| Crystal | Symmetry | Case | Method | Remark | Result | expt. |
|---|---|---|---|---|---|---|
| low-density amorphous InGaZnO4 (mass density 4.75 g/cm³) containing an O_i defect | - | site whose relaxed geometry at charge 0 is a peroxide anion, cation neighbors In at 2.17 and 2.25 Å for one O, Zn at 2.09 Å and In at 2.16 Å for its partner | r²SCAN | a learned potential made the glass; not checked against measurements, and a related check on crystals missed; one site in one model; includes a lasting rearrangement of the glass | (0/2-) thermodynamic transition level above the valence band edge 0.73 eV | - |
| h-boron nitride | - | Si_i center | DD-RSH-CAM | a lower state may be missing; this method missed its lab check | (2-/3-) thermodynamic transition level above the valence band edge 6.28 eV; (2-/3-) thermodynamic transition level below the conduction band edge 0.45 eV | - |
| β-Si3N4 | P63/m | interstitial O | r²SCAN with HSE06 band edges | a lower state may be missing; the host's gap may be too narrow | (0/-) thermodynamic transition level above the valence band edge 2.38 eV; (0/-) thermodynamic transition level below the conduction band edge 3.39 eV; (-/2-) thermodynamic transition level above the valence band edge 2.72 eV; (-/2-) thermodynamic transition level below the conduction band edge 3.04 eV | - |
| wurtzite gallium(III) nitride | P6_3mc | Ti_i center, net magnetization 1 μB (q = +3), 2 μB (q = +2) | HSE | - | (3+/2+) thermodynamic transition level above the valence band edge 1.88 eV; (3+/2+) thermodynamic transition level below the conduction band edge 1.33 eV | - |
| polar orthorhombic zirconium oxide | - | Mo_Zr center | r²SCAN with HSE06 band edges | less sure for a partly filled d or f shell; a charge may not be stable; the carriers may be the host's own; the host's gap may be too narrow | (3-/4-) thermodynamic transition level above the valence band edge 5.21 eV; (3-/4-) thermodynamic transition level below the conduction band edge 0.29 eV | - |
| zinc blende Ge0.5Si0.5 | F-43m | Co_Si center | G₀W₀@r²SCAN + r²SCAN relaxation energies | less sure for a partly filled d or f shell; a charge may not be stable; not converged with the cell's size; not checked against measurements | (+/0) thermodynamic transition level above the valence band edge 0.25 eV | - |
| HfO2 | Pca21 | interstitial Ta | DD-RSH-CAM | a lower state may be missing; spin-orbit coupling matters here, and is left out; less sure for a partly filled d or f shell; this method missed its lab check | (4+/3+) thermodynamic transition level above the valence band edge 3.89 eV; (4+/3+) thermodynamic transition level below the conduction band edge 3.22 eV; (+/-) thermodynamic transition level above the valence band edge 5.85 eV; (+/-) thermodynamic transition level below the conduction band edge 1.26 eV | - |
| 4H-silicon carbide | - | Al_Si center, Si_h site, net magnetic moment 1 μB when the charge is 0 and 0 μB when it is -1 | HSE | - | (0/-) thermodynamic transition level above the valence band edge 0.12 eV; (0/-) thermodynamic transition level below the conduction band edge 3.02 eV | SiC (4H, P63mc): defect level above the valence band 200 meV, or 0.2 eV (for Al, shallow acceptor) |
| a vacancy of Mo in free-standing monolayer MoS2 (2H) under 2% biaxial tension | - | - | rev-vdW-DF2 | such values missed their lab check | (-/2-) thermodynamic transition level above the valence band edge 1.64 eV; (-/2-) thermodynamic transition level below the conduction band edge -0.33 eV; vacuum-referenced (-1/-2) charge transition level -4.42 eV | - |
| an adatom of Sn on free-standing monolayer SnSe (puckered) | - | - | rev-vdW-DF2 | an unsure charge correction; its spin or shape changed in this method; such values missed their lab check | (-/2-) thermodynamic transition level above the valence band edge 1.26 eV; (-/2-) thermodynamic transition level below the conduction band edge -0.25 eV; vacuum-referenced (-1/-2) charge transition level -3.27 eV | - |
| substitutional V on the Mo site in freestanding monolayer 2H-MoSe2 | - | - | HSE | such values missed their lab check | (+/0) thermodynamic transition level above the valence band edge -0.09 eV; (+/0) thermodynamic transition level below the conduction band edge 2.07 eV; vacuum-referenced (+1/0) charge transition level -5.82 eV; (0/-) thermodynamic transition level above the valence band edge 0.67 eV; (0/-) thermodynamic transition level below the conduction band edge 1.31 eV; vacuum-referenced (0/-1) charge transition level -5.05 eV | - |
| sinoite (disilicon dinitride oxide) | - | Mn_Si center, global-minimum configuration found for each charge state | DD-r²SCAN | not checked against measurements | (0/-) thermodynamic transition level above the valence band edge 2.66 eV; shift per unit pressure of the (0/-1) defect level measured from the valence band edge, ET − EV 40 meV/GPa; pressure dependence of the (0/-1) level depth below EC, d(EC − ET)/dP 23 meV/GPa | - |
| wurtzite aluminum nitride | P6_3mc | H_i–O_N pair, global-minimum configuration found for each charge state | DD-r²SCAN | the pair may not be bound; not checked against measurements | (2+/0) thermodynamic transition level above the valence band edge 2.89 eV; shift per unit pressure of the (+2/0) defect level measured from the valence band edge, ET − EV -8 meV/GPa; pressure dependence of the (+2/0) level depth below EC, d(EC − ET)/dP 52 meV/GPa | - |
| O2_Se defect in free-standing single-layer 2H-WSe2 | - | - | rev-vdW-DF2 | such values missed their lab check | (0/-) thermodynamic transition level above the valence band edge 1.85 eV; (0/-) thermodynamic transition level below the conduction band edge -0.25 eV; vacuum-referenced (0/-1) charge transition level -3.47 eV | - |
| free-standing 2H-WS2 ML with Mn at one W site and an H atom adsorbed beside it | - | - | HSE | such values missed their lab check | (-/2-) thermodynamic transition level above the valence band edge 2.77 eV; (-/2-) thermodynamic transition level below the conduction band edge -0.41 eV; vacuum-referenced (-1/-2) charge transition level -3.34 eV | - |
| sapphire (aluminium oxide) | - | P_Al center, net magnetization 0 μB (q = 0), 1 μB (q = -1) | DD-r²SCAN | - | (0/-) thermodynamic transition level above the valence band edge 7.10 eV; (0/-) thermodynamic transition level below the conduction band edge 3.05 eV | - |
| C | Fd-3m | N on C's site next to interstitial C, in its lowest form at each charge | r²SCAN | - | (+/0) thermodynamic transition level above the valence band edge 0.21 eV; shift per unit pressure of the (+1/0) defect level measured from the valence band edge, ET − EV 0 meV/GPa; pressure dependence of the (+1/0) level depth below EC, d(EC − ET)/dP 5 meV/GPa | - |
| periclase (magnesia) | - | C_i center | DD-RSH-CAM | a lower state may be missing; the host's gap may be too wide; this method missed its lab check | (+/0) thermodynamic transition level above the valence band edge 4.20 eV; (+/0) thermodynamic transition level below the conduction band edge 4.33 eV; (0/-) thermodynamic transition level above the valence band edge 6.73 eV; (0/-) thermodynamic transition level below the conduction band edge 1.79 eV; (-/2-) thermodynamic transition level above the valence band edge 7.10 eV; (-/2-) thermodynamic transition level below the conduction band edge 1.43 eV | - |
| alpha-quartz silicon dioxide | - | V_O–P_Si pair, overall spin moment 0 μB when the defect charge is +3, 1 μB when it is +2, metastable arrangement when it is +3 | DD-r²SCAN | the pair isn't bound at some charges; an unsure charge correction | (3+/2+) thermodynamic transition level above the valence band edge 1.81 eV; (3+/2+) thermodynamic transition level below the conduction band edge 8.77 eV | - |
| zinc-blende GaSb | F-43m | interstitial Ti | HSE | an unsure finite-size correction; a lower state may be missing; spin-orbit coupling matters here, and is left out; less sure for a partly filled d or f shell; a charge may not be stable; this method missed its lab check | (2+/+) thermodynamic transition level above the valence band edge 0.16 eV; (2+/+) thermodynamic transition level below the conduction band edge 0.72 eV | - |
| boron carbide (B4C) | Cm | As_i center | r²SCAN with HSE06 band edges | a lower state may be missing; a charge may not be stable; an unsure finite-size correction; the host's gap may be too narrow; the guest may have taken a host atom's site | (3+/2+) thermodynamic transition level above the valence band edge 0.29 eV; (3+/2+) thermodynamic transition level below the conduction band edge 3.50 eV | - |
| zinc-blende GaAs | F-43m | As on Ga's site, net spin 0 μB at charge +2 and 1 μB at charge +1 | r²SCAN | this method missed its lab check | (2+/+) thermodynamic transition level above the valence band edge 0.21 eV; (2+/+) thermodynamic transition level below the conduction band edge 0.75 eV | - |